Computed values

We ran HSE06 ΔSCF on r²SCAN geometries on an In atom (neighbours O at 2.08, 2.09, 2.21 and 2.31 Å; H at 1.80 Å; nearest metal Zn at 3.15 Å; 1.8 Å from the defect) at an O vacancy holding one H (charge +1; as H on metal; the missing O was bonded to 2 In and 2 Zn; nearest metals In at 2.2 Å, Zn at 2.3 Å, Zn at 3.2 Å, In at 3.3 Å and Ga at 3.5 Å) in a-InGaZnO4 (low density, 5.24 g/cc) (remark: not checked against measurements; a learned potential made the glass; includes a lasting rearrangement of the glass; without the cell's charged background, about 0.2 eV higher per unit of positive charge) and found that its core-level In 3d binding-energy shift (relative to its element's mean in the defect-free film) is 0.03 eV.